LiNbO3-type LiTaO3, Co_Ta center by DFT-HSE06 → shortest Co–O bond length, q = +4 1.70 Å, displacement of Co from the lattice site in charge state +4 0.66 Å, shortest Co–O bond length, q = +3 1.73 Å, displacement of Co from the lattice site in charge state +3 0.54 Å, shortest Co–O bond length, q = -1 1.84 Å, displacement of Co from the lattice site in charge state -1 0.04 Å